compound & case & functional & mean molybdenum–carboxyl oxygen bond length [Å] & average molybdenum–oxo bond length [Å] & mean bond length ⟨Mo–O$_{w}$⟩ [Å] & number of hydrogen bonds accepted from the solute by outer-shell water molecules & H-bond count with outer waters (solute as acceptor) \\
\hline
[MoO$_{2}$(C$_{2}$HO$_{4}$)$_{2}$(H$_{2}$O)](aq) & octahedral, singlet, ligand bound by 3 carboxyl O, protonated at carboxyl O ×2; ligand, in any protonation state: oxalate & B3LYP-D4/C-PCM with 12 explicit outer waters & 2.099 & 1.699 & 2.175 & 4 & 7 \\